First-principles data

5-layer stack of BN in Ab Ca Bc Ca Ab stacking, stacking listed bottom to top, anions in uppercase by LDA (remark: not checked against measurements) → lattice constant (fixed at the lone layer's) 2.489 Å, electrostatic potential step (vacuum above minus below) 0.0 mV, out-of-plane 2D polarization (positive upward) 0.000 pC/m
4-layer-thick WSe$_{2}$ nanosheet with an AbA BcB CaC AcA stacking pattern, stacking listed bottom to top, anions in uppercase by r2SCAN+rVV10 → lattice constant (fixed at the lone layer's) 3.303 Å